Calculated properties

orthorhombic Sn$_{5}$Si (space group #36) by DFT (PBEsol) -> volume 34.7 Å³ per atom
rhombohedral Mn$_{4}$SiGe$_{3}$ (space group #146) by PET-OMat-S (machine-learned potential) -> volume 13.2 Å³ per atom
tetragonal Ni$_{4}$Ti (space group #87) by SevenNet-l3i5 (machine-learned potential) -> volume 11.5 Å³ per atom
tetragonal InBa$_{2}$O$_{3}$F (space group #129) by DFT (r2SCAN) -> volume 17.4 Å³ per atom
trigonal ZnHgMg$_{2}$S$_{4}$ (space group #156) by DFT (PBEsol) -> volume 22.4 Å³ per atom
triclinic Bi$_{3}$SnCs$_{3}$ (space group #1) by PET-MAD-S 1.6 (machine-learned potential) -> volume 48.6 Å³ per atom
orthorhombic Be$_{2}$AsN$_{3}$ (space group #36) by PET-OMat-S (machine-learned potential) -> volume 8.8 Å³ per atom
monoclinic Cs$_{2}$GeBr$_{3}$Cl$_{2}$I (space group #8) by DFT (r2SCAN) -> volume 35.8 Å³ per atom
monoclinic GaCd$_{2}$AgSe$_{4}$ (space group #8) by DFT (r2SCAN) -> volume 26.9 Å³ per atom
tetragonal SnCd$_{2}$Zn$_{4}$O$_{8}$ (space group #139) by AM05 -> volume 11.9 Å³ per atom
tetragonal Al$_{4}$InN$_{4}$Sb (space group #82) by DFT (PBEsol) -> volume 14.0 Å³ per atom
Au6Ag5Ge (space group Immm) by DFT (PBEsol) -> volume 16.9 Å³ per atom
Rb2WClBr5 (space group I4mm) by PET-MAD-S 1.6 (machine-learned potential) -> volume 31.2 Å³ per atom
tetragonal Ni$_{2}$LaSi$_{2}$ (space group #129) by DFT (PBEsol) -> volume 15.7 Å³ per atom
rhombohedral RhCo$_{3}$Y$_{2}$ (space group #166) by MACE-MPA-0 (machine-learned potential) (remark: not the ground state) -> volume 16.2 Å³ per atom
NbNiGe (space group Pnma) by MACE-MPA-0 (machine-learned potential) -> volume 14.5 Å³ per atom
tetragonal Ru$_{4}$VTa$_{2}$Sc (space group #123) by PET-OMat-S (machine-learned potential) -> volume 15.5 Å³ per atom
tetragonal Sn$_{2}$PtIrMn$_{2}$ (space group #115) by DFT (PBEsol) -> volume 18.8 Å³ per atom
SrCa3Pt2Pd (space group R3m) by DFT (r2SCAN) -> volume 25.0 Å³ per atom
Li2IrSi3 (space group P63/mmc) by DFT (PBEsol) -> volume 14.0 Å³ per atom
Na5Cl4Br (space group C2/m) by SevenNet-l3i5 (machine-learned potential) -> volume 23.9 Å³ per atom
hexagonal Ag$_{3}$Ni$_{2}$Y$_{3}$ (space group #189) by DFT (PBEsol) -> volume 19.6 Å³ per atom
cubic ZnIr$_{2}$Hf (space group #225) by PET-OMat-S (machine-learned potential) -> volume 15.7 Å³ per atom
orthorhombic SnIn$_{2}$ZnN$_{4}$ (space group #25) by DFT (PBEsol) -> volume 14.5 Å³ per atom
orthorhombic PtLaSi (space group #43) by MACE-MPA-0 (machine-learned potential) -> volume 22.6 Å³ per atom
monoclinic TiZr$_{2}$SiO$_{8}$ (space group #6) by rigid-ion Morse (force field) (remark: doubtful: it relaxed to a cell whose proportions differ from the given one's by over 8%) -> volume 11.8 Å³ per atom
TaMo2C (space group P63/mmc) by r2SCAN+SOC -> volume 14.0 Å³ per atom
CoCu5Al (space group I4mm) by DFT (PBEsol) -> volume 11.6 Å³ per atom
TaIrRhCo (space group P-1) by BEEF-vdW -> volume 14.2 Å³ per atom
trigonal Ni$_{5}$Pt (space group #164) by PET-OMat-S (machine-learned potential) -> volume 11.9 Å³ per atom
monoclinic Ga$_{2}$Cs$_{2}$As$_{2}$O (space group #12) by DFT (r2SCAN) -> volume 26.7 Å³ per atom
monoclinic SnZnPSb (space group #9) by hybrid DFT (HSE06) -> volume 26.8 Å³ per atom